Simulation summary

Hf3SiO8 (Immm) was studied in r2SCAN+rVV10 (remark: doubtful: it includes the strain energy of another functional's geometry), where its excess enthalpy over a mechanical mixture of P42/mnm HfO2 and P42/mnm SiO2 equals 111.6 meV per atom.